We ran PBEsol on Nb4W2CoCu in #166 and found that its V/N is 15.6 Å3/atom.

When Pt2NiAl3 in #122 is calculated with SevenNet-l3i5 (machine-learned potential), the V/N is 17.2 Å3/atom.

We ran rVV10 on Pt2PdSe6 in #163 and found that its N(E) within ~0.4 eV of E_F is 0.372 states/eV per atom and its energy measured from that of the P-31m ordering with an unlike-pair fraction of 67% is 2.955 meV per atom.

When Mg2MnIBr5 in #8 (no spin) is calculated with MS0 (remark: doubtful: it includes the strain energy of another functional's geometry), the E − E_FM (FM-initialized reference) is 2326 meV per Mn atom.

We ran r2SCAN on Ag4SeO5 in #87 and found that its N(E) within ~0.2 eV of E_F is 0.416 states/eV per atom.

We ran RPA@r²SCAN on CdSiH6 in #148 and found that its formation energy is 0.26 eV per atom.

When Sn3SeTe2 in #139 (at 2 GPa) is calculated with HSE03, the calculated E_gap is 0.00 eV.

When Nb7Pb in I4/mmm is calculated with r2SCAN, the N(E) within ~0.2 eV of E_F is 1.127 states/eV per atom.

When Ag7In3 in C2/m is calculated with HSE06, the V/N is 19.0 Å3/atom.

We ran r²SCAN-L on Cu7In in #225 and found that its N(E) within ~0.2 eV of E_F is 0.246 states/eV per atom.

We ran r2SCAN on BaRu2GeP in #107 and found that its V/N is 20.6 Å3/atom.

When Mg2Ir2Ga3 in #12 is calculated with TPSS (remark: doubtful: it includes the strain energy of another functional's geometry), the formation energy is -0.45 eV per atom.